DFT results

formula, space group, case, functional, calculated band gap [eV]
BiIr4Sb3Se4, R3, -, HSE06, 1.60
calcite LuBO3, R-3c, -, HSE06, 7.01
RbKGeI4, Cmcm, -, HSE06, 1.44
Au2Mg4Ca, P42/mnm, -, HSE06, 0.00
MnKSbI6(11-20) surface, P312, t_film = 15.1 Å, HSE06, 3.11
CuCdGaS3, Cm, -, PBEsol, 0.23
Ba2Rb2AsSb, P4mm, -, HSE06, 1.27
Ni4YSi, Cmmm, -, PBEsol, 0.00
Pt3Yb, Pm-3m, -, HISS, 0.00
AlZnPtRu, F-43m, -, r2SCAN, 0.00
NiPd2Co2, R3m, -, HSE12s, 0.00
La2Ni2Zn, Immm, "(100) surface, 4.3 Å film", HSE06, 0.00